{"compound": "IrNi", "space_group": "I41/amd", "system": "(100) surface, 5.4 Å film", "method": "PBEsol", "surface energy [J/m²]": 3.03}
{"compound": "B4P2AsSb", "space_group": "R3m", "system": "(11-20) surface, 8.4 Å film", "method": "vdW-DF2", "electron affinity [eV]": 4.93}
{"compound": "wolframite-type scandium tantalate", "space_group": "No. 13", "system": "Hf(Ta), 12.5% Hf-doped", "method": "r2SCAN", "lattice constant a [Å]": 4.819, "lattice constant b [Å]": 5.697, "lattice constant c [Å]": 5.133, "mean distance from the doped site to its 6 nearest neighbours [Å]": 2.082, "change in volume per atom [%]": 0.832}
{"compound": "IrAl3", "space_group": "P63/mmc", "system": "In substituting for Ir, 25% In", "method": "HSE12s+SOC", "density of states within about 0.4 eV of the Fermi level [states/eV per atom]": 0.180}
{"compound": "monoclinic InVO4", "space_group": "C2/m", "system": "Te substituting for In (site 1 of 2), 25% Te", "method": "GW (G₀W₀@r2SCAN)", "calculated widest gap near the Fermi level [eV]": 2.194, "calculated gap between filled and empty levels [eV]": 2.194}
{"compound": "tetragonal intermetallic WPd12In3", "space_group": "No. 123", "system": "V(Pd)^{×} (site 4 of 5), 32 atoms/cell", "method": "LAK", "density of states within about 0.4 eV of the Fermi level [states/eV per atom]": 0.453}
{"compound": "TiTa6W5", "space_group": "Immm", "method": "MS1", "density of states within about 0.4 eV of the Fermi level [states/eV per atom]": 0.885}
{"compound": "orthorhombic Cu2GeSe3", "space_group": "Imm2", "system": "P substituting for Cu, 1 in 10", "method": "r2SCAN", "density of states within about 0.4 eV of the Fermi level [states/eV per atom]": 0.143}
{"compound": "SrZnO2", "space_group": "Pnma", "system": "(010) surface, 8.3 Å film", "method": "HLE16", "electron affinity [eV]": 2.41}
{"compound": "trigonal TiIrSi (titanium iridium silicide)", "space_group": "No. 157", "system": "V(Si)^{×} (next to 6 Ir and 3 Ti), 27-atom supercell, referenced to the pure elements", "method": "BEEF-vdW", "remark": "doubtful: it includes the strain energy of another functional's geometry", "formation energy [eV]": 2.16}
{"compound": "tetragonal intermetallic CoPdNi2", "space_group": "No. 123", "system": "(110) facet, 3.6 Å slab", "method": "PBEsol", "work function [eV]": 5.03}
{"compound": "orthorhombic K3NbO2S2", "space_group": "No. 42", "method": "HSE06", "calculated smallest direct gap [eV]": 4.507}